- yttrium monoaluminate (space group Pmc2_1): evGW@r2SCAN theoretical E_gap 7.1 eV
- Hf3NbAl2 (space group C2/m): HSEsol density of states N(E) averaged over approximately E_F ± 0.4 eV 0.628 states/eV per atom
- ZrV5Sn2 (space group P-4m2): r²SCAN V/N 16 A^3/atom
- Nb-Ni compound NbNi (space group P4/nmm): r²SCAN crystallographic density D_x 8.750 g/cm³, average nearest-neighbour interatomic distance 2.578 angstrom, lattice parameter a 3.159 angstrom, unit-cell edge length c 5.766 angstrom, mean distance d_avg of the 14 nearest atoms from the Nb site 2.880 angstrom
- HfNb2AlC4 (space group Pmmm): PBEsol lowest q = 0 optical phonon frequency ν_opt (minus sign if imaginary) 143.3 cm-1, electron-phonon coupling constant λ 0.597, electronic mean free path at T = 300 K 5.478 nm
- MgHgO2 (space group R-3m): PBEsol m_h* (harmonic average over directions) 1.297 m_0, Voigt–Reuss–Hill shear modulus 29.39 GPa, Young's modulus (Voigt–Reuss–Hill average) 80.54 GPa, C11 144.0 GPa, C12 48.34 GPa
- Cu-Sn compound CuSn4 (space group Ccce), under uniaxial strain of +2% in the [010] direction, other dimensions fixed: HISS (remark: doubtful) strain energy per atom 3.308 meV/atom
- Cd2GaPN4 (space group Pmn21): PET-OMat-S (machine-learned potential) Voigt–Reuss–Hill shear modulus 69.18 GPa, Young's modulus (Voigt–Reuss–Hill average) 178.8 GPa, Poisson's ratio from the Hill-averaged bulk and shear moduli 0.292, v_L (polycrystal) 6.159 km s⁻¹, polycrystalline transverse sound velocity 3.336 km s⁻¹, Debye temperature from elastic constants 474.5 K